Calculated properties

vdW-DF3-opt2 run on monoclinic niobium tungsten sulfide (Nb₃WS₈) [C2/m] finished: formation energy = -1.08 eV atom⁻¹